Computed values

formula  symmetry  system  method  remark  result
trigonal GaPdU  P31m  v_Ga (q = 0) defect, supercell of 27 atoms  PBEsol  -  average DOS within approximately ±0.4 eV of the Fermi level 1.903 states/eV per atom; DOS spin polarization near E_F 61.02 %; net μ_spin per cell 19.43 μ_B; largest atomic spin magnetic moment 1.906 μ_B
monoclinic InAu4  C2/m  v_In (q = 0) defect, supercell of 30 atoms  PBEsol  -  average DOS within approximately ±0.4 eV of the Fermi level 0.329 states/eV per atom
monoclinic Al2Mg5Ca  C2/m  -  r2SCAN  -  average DOS within approximately ±0.4 eV of the Fermi level 0.327 states/eV per atom
4H(a)-TaSe2  -  Ru_Ta defect (site 1 of 3), 1 out of 16  TM  doubtful: the cells may differ in a second way, such as a distortion that only some of them made, so their differences needn't come from the stated change  average DOS within approximately ±0.4 eV of the Fermi level 0.530 states/eV per atom
BaAlP2O8  P-3m1  neutral H interstitial, 36-atom cell  HSE06  -  average DOS within approximately ±0.4 eV of the Fermi level 0.349 states/eV per atom
trigonal Ti2WC2Si  P3m1  H_i (q = 0) defect, supercell of 48 atoms  PBEsol  -  average DOS within approximately ±0.4 eV of the Fermi level 0.393 states/eV per atom
tetragonal InNi6Sb  P4/mmm  v_Ni (q = 0) defect (next to 8 Ni and 4 Sb), supercell of 32 atoms  r²SCAN+rVV10  doubtful: the average over energy may be far from the value at the Fermi level itself, and can even change the other way  average DOS within approximately ±0.4 eV of the Fermi level 0.813 states/eV per atom
SrCa2Ga2  P4/mbm  neutral Ca-on-Sr antisite, 30-atom cell  r2SCAN  -  average DOS within approximately ±0.4 eV of the Fermi level 0.738 states/eV per atom
Ti4Mn3Fe  P4/mmm  V substituting for Ti (next to 8 Mn), 1 in 16  PBEsol  -  average DOS within approximately ±0.4 eV of the Fermi level 0.962 states/eV per atom; net μ_spin per cell 0.000 μ_B; largest atomic spin magnetic moment 0.000 μ_B
MAB phase AlMo2B2  Cmmm  -  vdW-DF  -  average DOS within approximately ±0.4 eV of the Fermi level 0.447 states/eV per atom
orthorhombic ReMo2TaSe8  Pmm2  Sb_Mo defect (site 2 of 2), 1 out of 4  rVV10  -  average DOS within approximately ±0.4 eV of the Fermi level 0.410 states/eV per atom; net μ_spin per cell 0.000 μ_B; largest atomic spin magnetic moment 0.000 μ_B
SrYIr4  F-43m  Sc substituting for Y, 1 in 4  mBEEF  -  average DOS within approximately ±0.4 eV of the Fermi level 0.761 states/eV per atom